| compound | space group | case | theory | result |
|---|---|---|---|---|
| ZrMo2O8 | C2/c | -0.8% uniaxial strain along [010] | r²SCAN | first-shell Mo bond distance (max.) 2.054 angstrom; mean lateral strain ε_lat 0.214 % |
| ordered W0.8Mo0.2 | Fmmm | - | r²SCAN | first-shell Mo bond distance (max.) 2.742 angstrom |
| MoS3 | Imma | under biaxial strain of +2% in the (001) plane | r²SCAN | first-shell Mo bond distance (max.) 2.415 angstrom; strain perpendicular to the (001) plane -2.528 % |
| MoPt2 | Immm | -1% uniaxial strain along [010] | r²SCAN | first-shell Mo bond distance (max.) 2.807 angstrom; mean lateral strain ε_lat 0.371 % |